GGA-PBEsol run on AgBTe2 (I-42d, #122) finished: bulk modulus = 68 GPa
MACE-MPA-0 (machine-learned potential) run on Mg2SnPb3As4 (Pm, #6) finished: bulk modulus = 32 GPa